Simulation summary

When the (110) surface of La2PdAl2 (C2/m) (8.4 Å film) is calculated with GGA-PBEsol, the work function is 3.33 eV.

We ran r²SCAN on a Mg5TiIr6(0 0 1) slab (Immm, #71) (6.5 Å thick layer) and found that its work function is 4.37 eV.